{"formula": "Cr3Si-type V3As", "case": "Zr_V center, substitution level 1/24", "xc": "r2SCAN meta-GGA", "substitution energy [eV]": 1.3}
{"formula": "MgCu2SiS4", "sg": "Pmn21", "case": "Pb substituting for Cu, 1 in 8", "xc": "PET-OMAD-S (machine-learned potential)", "substitution energy [eV]": 1.4}
{"formula": "NbPt2", "sg": "Immm", "case": "Au substituting for Pt, 1 in 18", "xc": "r2SCAN+rVV10", "substitution energy [eV]": 0.9}
{"formula": "α-Cu3V2O8", "sg": "P-1", "case": "Te_V center, substitution level 1/4", "xc": "SCAN+rVV10", "remark": "doubtful: it includes the strain energy of another functional's geometry", "substitution energy [eV]": 6.6}
{"formula": "MnPd11", "sg": "Immm", "case": "Ni_Pd center (site 2 of 5), substitution level 1/33", "xc": "r2SCAN meta-GGA", "remark": "not the ground state", "substitution energy [eV]": 0.1}
{"formula": "Au5In", "sg": "P4/mmm", "case": "Zn substituting for Au (next to 9 Au and 1 In), 1 in 20", "xc": "HSE06 hybrid DFT", "substitution energy [eV]": -0.5}
{"formula": "AgAl5", "sg": "P3m1", "case": "In substituting for Al (site 6 of 10), 1 in 40", "xc": "SCAN+rVV10", "remark": "doubtful: it includes the strain energy of another functional's geometry", "substitution energy [eV]": 0.5}
{"formula": "TiMoCN", "sg": "P-3m1", "case": "Sn_Ti center (next to 6 N), substitution level 1/8", "xc": "HSE06 hybrid DFT", "substitution energy [eV]": 6.4}